Simulation summary

TiZn2Sn [P4/mmm]; r²SCAN; Sn 5p electron count per atom (filled states) 3.5; DOS-weighted average of E − E_F over occupied Sn 5p states -4.10 eV
LaYCo [P2_1/m]; r²SCAN; La 5d electron count per atom (filled states) 2.6; DOS-weighted average of E − E_F over occupied La 5d states -1.75 eV; La 4f electron count per atom (filled states) 0.2; DOS-weighted average of E − E_F over occupied La 4f states -1.39 eV; Y 4d electron count per atom (filled states) 1.9; DOS-weighted average of E − E_F over occupied Y 4d states -1.43 eV
Rb2Ag2HfTe4 [C222]; r2SCAN+rVV10; Rb 4p electron count per atom (filled states) 6.0; occupied Rb 4p band center relative to the valence band maximum -11.52 eV; Ag 4d electron count per atom (filled states) 9.9; occupied Ag 4d band center relative to the valence band maximum -4.08 eV; Hf 5d electron count per atom (filled states) 3.0; Te 5s electron count per atom (filled states) 1.8
Hf2Zr2Co2In5 [P2/m]; r²SCAN; Hf 5d electron count per atom (filled states) 3.1; DOS-weighted average of E − E_F over occupied Hf 5d states -2.39 eV; Zr 4d electron count per atom (filled states) 3.2; DOS-weighted average of E − E_F over occupied Zr 4d states -2.03 eV; Co 3d electron count per atom (filled states) 7.8; DOS-weighted average of E − E_F over occupied Co 3d states -2.23 eV
Zr6Pb2O [P4/mnc]; r²SCAN; O 2p electron count per atom (filled states) 4.8; DOS-weighted average of E − E_F over occupied O 2p states -6.95 eV
La2RhIr3Si4 [P-4m2]; r²SCAN; Ir 5d electron count per atom (filled states) 8.0; DOS-weighted average of E − E_F over occupied Ir 5d states -3.77 eV; Si 3p electron count per atom (filled states) 2.7; DOS-weighted average of E − E_F over occupied Si 3p states -4.21 eV
TaNbSi [Fmmm]; r²SCAN; Ta 5d electron count per atom (filled states) 4.1; DOS-weighted average of E − E_F over occupied Ta 5d states -2.47 eV; Nb 4d electron count per atom (filled states) 4.3; DOS-weighted average of E − E_F over occupied Nb 4d states -2.45 eV; Si 3p electron count per atom (filled states) 2.8; DOS-weighted average of E − E_F over occupied Si 3p states -4.25 eV
CeCu2Zn3 [P6/mmm]; r²SCAN; Zn 3d electron count per atom (filled states) 10; DOS-weighted average of E − E_F over occupied Zn 3d states -7.40 eV
ordered Zr0.75Ti0.25Co2 [R3m]; r²SCAN; Zr 4d electron count per atom (filled states) 3.2; DOS-weighted average of E − E_F over occupied Zr 4d states -2.68 eV; Ti 3d electron count per atom (filled states) 2.8; DOS-weighted average of E − E_F over occupied Ti 3d states -2.12 eV; Co 3d electron count per atom (filled states) 7.8; DOS-weighted average of E − E_F over occupied Co 3d states -2.59 eV
Rb2SbCl3F2 [P-1]; r2SCAN+rVV10; Cl 3p electron count per atom (filled states) 5.6; occupied Cl 3p band center relative to the valence band maximum -2.24 eV; F 2p electron count per atom (filled states) 5.6; occupied F 2p band center relative to the valence band maximum -4.79 eV
MgHfZrIn [P4/nmm]; r²SCAN; In 5p electron count per atom (filled states) 2.8; DOS-weighted average of E − E_F over occupied In 5p states -2.65 eV
La3Fe2Ge7 [Cmmm]; r²SCAN; La 5d electron count per atom (filled states) 2.3; DOS-weighted average of E − E_F over occupied La 5d states -2.90 eV; La 4f electron count per atom (filled states) 0.2; DOS-weighted average of E − E_F over occupied La 4f states -1.66 eV; Fe 3d electron count per atom (filled states) 6.8; DOS-weighted average of E − E_F over occupied Fe 3d states -2.55 eV